First-principles data

low quartz (SiO2), (Na_i + Mg_Si) complex, charge 0, spin 1/2, about C1 symmetry, nucleus: O with 2 Si at 1.62 Å, 2.6 Å from the atom with the most spin by r2SCAN on HSE06 geometries => nuclear quadrupole coupling constant of ¹⁷O -4.92 MHz, N↑ − N↓ in the atom's Voronoi cell 0.042 electrons
o-HfO2 [Pca2_1], Sc_Hf, charge 0, spin 1/2, about C1 symmetry, nucleus: O with 3 Hf at 2.10 to 2.19 Å and 1 Sc at 2.31 Å, 2.77 Å from the atom with the most spin by r2SCAN on HSE06 geometries (remark: a lower, rearranged state exists; the electron may be partly the host's own) => nuclear quadrupole coupling constant of ¹⁷O -1.55 MHz, N↑ − N↓ in the atom's Voronoi cell 0.023 electrons
β-Ga2O3, (Zr_Ga + Li_Ga) complex, charge 0, spin 1/2, on the Ga site with 4 O at a mean 1.84 Å and the Ga site with 6 O at a mean 2.00 Å, about C1 symmetry, nucleus: O with 2 Ga at 1.89 to 2.00 Å and 1 Li at 1.94 Å, with the most spin by r2SCAN on HSE06 geometries => nuclear quadrupole coupling constant of ¹⁷O -10.7 MHz, N↑ − N↓ in the atom's Voronoi cell 0.745 electrons
alpha-Al2O3, (Ga_Al + C_O) complex, charge 0, spin 1, about C1 symmetry, nucleus: O with 4 Al at 1.85 to 2.05 Å, 2.59 Å from the atom with the most spin by r2SCAN on HSE06 geometries => nuclear quadrupole coupling constant of ¹⁷O 2.21 MHz, N↑ − N↓ in the atom's Voronoi cell 0.053 electrons
MgO [Fm-3m], (Ti_Mg + N_O) complex, charge -1, spin 1, about C2 symmetry, nucleus: O with 5 Mg at 2.03 to 2.14 Å and 1 Ti at 2.19 Å, 2.19 Å from the atom with the most spin, mean of 2 alike by r2SCAN on HSE06 geometries => nuclear quadrupole coupling constant of ¹⁷O -0.24 MHz, N↑ − N↓ in the atom's Voronoi cell 0.042 electrons
ZrHfO4 [Pc], (Y_Zr + N_O) complex, polar orthorhombic phase, Hf and Zr in alternate (001) planes, charge +1, spin 1/2, on the O site with 2 Hf and 1 Zr at a mean 2.11 Å, about C1 symmetry, nucleus: O with 1 N at 1.36 Å, 1 Hf at 2.10 Å and 1 Zr at 2.26 Å, 1.36 Å from the atom with the most spin by r2SCAN on HSE06 geometries => nuclear quadrupole coupling constant of ¹⁷O -10.7 MHz, N↑ − N↓ in the atom's Voronoi cell 0.221 electrons
HfSiO4 [I4_1/amd], (V_O + La_Hf) complex, charge 0, spin 1/2, about Cs symmetry, nucleus: O with 1 Si at 1.64 Å and 2 Hf at 2.11 to 2.32 Å, 3.29 Å from the atom with the most spin, mean of 2 alike by r2SCAN on HSE06 geometries (remark: this charge is never the stable one; the sign means little, as η is near 1) => nuclear quadrupole coupling constant of ¹⁷O -2.83 MHz
tetragonal TiSrO3, Ag_Ti, charge -1, spin 1, about C1 symmetry, nucleus: O with 2 Ti at 1.93 to 1.98 Å and 2 Sr at 2.61 to 2.67 Å, 5.85 Å from the atom with the most spin, mean of 2 alike by r2SCAN on HSE06 geometries (remark: some of the distortion may be the host's own) => nuclear quadrupole coupling constant of ¹⁷O -0.92 MHz, N↑ − N↓ in the atom's Voronoi cell 0.014 electrons